| crystal | case | theory | remark | ¹⁷O quadrupolar coupling constant C_Q [MHz] |
|---|---|---|---|---|
| a-InGaZnO₄ obtained at a quenching rate of 3 K ps⁻¹ | O atom (bonded to 1 In, 1 Ga and 1 Zn; 2.67 Å from the defect) at interstitial H (charge +1; as a hydroxyl; nearest metals Zn at 2.3 Å, Ga at 2.4 Å, In at 2.5 Å, In at 2.8 Å and Zn at 3.0 Å) | LAK on r2SCAN geometries | such values missed their lab check; a learned potential made the glass; includes a lasting rearrangement of the glass; the sign means little, as η is near 1 | -3.53 |